DFT results

We ran r2SCAN+rVV10 on orthorhombic Bi1 Br1 Cl6 Pb2 (Immm) and found that its calculated bandgap is 2.31 eV.